Simulation summary

O₄ReTi [I4₁md] was studied in a test of r2SCAN's magnetic order (no splitting calculated) (remark: not an altermagnet), where its mean AM spin splitting at the HSE06 level equals 0.000 eV. Within DFT-HSE06, MnZnSe$_{2}$ [No. 122] is found to have a mean AM spin splitting at the HSE06 level of 0.023 eV.